monoclinic (P21/c) ZrO2 where Al and Ga occupy 3.12% and 3.12% of the cation sites and compensating vacancies occupy 1.56% of the O sites, 0 GPa, Zr30AlGaO63 quasirandom supercell, single configuration
functional: r2SCAN+rVV10
remark: not checked against measurements
energy relative to the polar orthorhombic Pca2_1 phase: -30.7 meV per formula unit

Ga-substituted m-phase Hf0.5Zr0.5O2 (P21/c) with a Ga cation fraction of 18.8% and a compensating O-vacancy fraction of 4.69%, 0 GPa, Hf13Zr13Ga6O61 quasirandom supercell, single configuration
functional: PBEsol
remark: not checked against measurements
energy relative to the polar orthorhombic Pca2_1 phase: -76.7 meV per formula unit

antipolar orthorhombic Pbca ZrO2 with cation fractions of 3.12% lanthanum and 3.12% tantalum, 0 GPa, Zr30LaTaO64 quasirandom supercell, single configuration
functional: r2SCAN+rVV10
remark: not checked against measurements
energy relative to the polar orthorhombic Pca2_1 phase: -14.8 meV per formula unit

monoclinic (P21/c) Hf0.5Zr0.5O2 with Ga on 12.5% of the cation sites and Nb on 12.5% of the cation sites, stress-free, one quasi-random Hf12Zr12Ga4Nb4O64 cell
functional: LDA
remark: not checked against measurements
energy relative to the polar orthorhombic Pca2_1 phase: -45.5 meV per formula unit

HfO2 in the tetragonal P42/nmc phase with 18.8% tin substitution on the cation sublattice, 0 GPa, Hf26Sn6O64 quasirandom supercell, single configuration
functional: LDA
remark: the same calculation in r2SCAN+rVV10 missed its lab check; the tetragonal cell is distorted, and is tetragonal only on average
energy relative to the polar orthorhombic Pca2_1 phase: 51.6 meV per formula unit

antipolar orthorhombic (Pbca) Hf0.5Zr0.5O2 with Fe on 12.5% of the cation sites and compensating vacancies on 3.12% of the O sites, stress-free, one quasi-random Hf14Zr14Fe4O62 cell
functional: r2SCAN+rVV10
remark: not checked against measurements
energy relative to the polar orthorhombic Pca2_1 phase: -3.4 meV per formula unit

Er-substituted m-phase HfO2 (P21/c) with an Er cation fraction of 6.25% and a compensating O-vacancy fraction of 1.56%, 0 GPa, Hf30Er2O63 quasirandom supercell, single configuration
functional: PBEsol
remark: not checked against measurements
energy relative to the polar orthorhombic Pca2_1 phase: -51.6 meV per formula unit

antipolar orthorhombic Pbca HfO2 with cation fractions of 12.5% scandium and 12.5% tantalum, 0 GPa, Hf24Sc4Ta4O64 quasirandom supercell, single configuration
functional: r2SCAN+rVV10
remark: not checked against measurements
energy relative to the polar orthorhombic Pca2_1 phase: -18.9 meV per formula unit